Computed values

r2SCAN on HSE06 geometries predicts that As on N's site next to Fe on Ga's site in wurtzite GaN in P63mc (charge 0, spin 5/2, about C3v symmetry, nucleus: Ga with 4 N at 1.94 to 1.96 Å, 3.22 Å from the atom with the most spin, mean of 6 alike) (remark: the isotropic part lacks core polarization; in a test radical the isotropic part was over 25% off the all-electron value) has a ⁶⁹Ga isotropic hyperfine coupling of 8.93 MHz and a dipolar hyperfine coupling T(⁶⁹Ga) (A∥ = A_iso + 2T) of 1.01 MHz.